Computed values

| crystal | symmetry | system | method | remark | E$_f$ [eV] |
|---|---|---|---|---|---|
| Ti$_2$TaNbC$_4$ | R-3m | neutral antisite Ti on the Ta sublattice (Ti$_{Ta}$), 32-atom cell, from the pure elements | PET-MAD-S 1.6 (machine-learned potential) | - | -0.69 |
| CdHg$_6$ZnSe$_8$ | P-42m | neutral Hg vacancy defect (Vac$_{Hg}$) (site 3 of 3), 32-atom cell, from the pure elements | SG4 | doubtful: it includes the strain energy of another functional's geometry | 2.19 |